DFT results

r2SCAN+rVV10 run on clean Si(001)-(2×1) surface, band of the antisymmetric Ge-H stretch of GeH2 bonded to Ge (mixed with the antisymmetric Ge-H stretch of GeH2 bonded to two Ge; one mode per cell) at the reacting site after the step Ge2H6(g) → Ge2H5* + H* (at the two atoms of one dimer (bare Ge and bare Ge)), 2.4 nm² cell (remark: the product may have lower forms) finished: harmonic wavenumber = 2139 cm-1, anharmonic wavenumber (Morse estimate) = 2059 cm-1, harmonic wavenumber with D in place of H = 1525 cm-1
PBEsol run on Ir [Fm-3m], kink in the B step (close-packed, with a triangular microfacet) on the (111) surface, unreconstructed, from the vicinal (17 19 9) surface with kinks 12.2 Å apart and terraces 7.8 Å wide, for the Ir atom with 6 neighbours within 3.25 Å finished: outward displacement from the bulk site (normal to the vicinal surface) = -0.16 Å, mean change in its bond lengths from the bulk = -3.3 %, centre of its occupied d states (relative to the Fermi level) = -2.74 eV
DD-r2SCAN run on rutile TiO2 [P42/mnm], Hg on Ti's site, net spin 0 μB at charge 0 and 1 μB at charge -1, in a metastable form at charge -1 (remark: one charge is never the lowest (negative U); the carrier changes its orbital on the way; depends on the cell's size; the host also self-traps holes; such barriers missed their lab check, and real ones can be far lower) finished: classical capture barrier from the configuration-coordinate curves (hole capture at charge -1) = 1.69 eV
r2SCAN with a full core hole run on amorphous gallium-zinc oxide (2:1 Ga:Zn), O atom (neighbours Ga at 1.84 Å (which has 4 O), Ga at 1.95 Å (3 O), Zn at 2.03 Å (4 O), Zn at 2.38 Å (5 O); 3.26 Å from the defect) at an O vacancy (charge 0; the missing O was bonded to 2 Ga and 1 Zn; nearest metals Ga at 1.5 Å, Ga at 1.5 Å, Zn at 2.3 Å, Ga at 2.9 Å and Ga at 3.3 Å), 1 eV broadening, energy scale calibrated to ZnO's measured peak (remark: not checked against measurements; a learned potential made the glass) finished: peak cross-section of the O K-edge absorption (1st of 2 peaks) = 1.03 Mb, peak cross-section of the O K-edge absorption (2nd of 2 peaks) = 0.87 Mb